Computed values

We ran r²SCAN molecular dynamics on the recoil ejection of MoCl from the surface of molybdenum (100) (clean starting surface, added chlorine coverage 1.3 nm⁻²) (outward normal recoil on the MoCl moiety as a whole, bridging ligands shared with neighbours included, surface coordination 9 Mo-Mo/1 Cl-Mo, Mo 2.11 Å down from the highest atom, 0.79 nm² surface cell, 0 K, 8.232 eV, one trajectory) and found that its restoring force on MoCl at 171.19 fs is 0.88 eV/Å, its restoring force on MoCl at 220.31 fs is 0.59 eV/Å and its restoring force on MoCl at 287.29 fs is 0.21 eV/Å.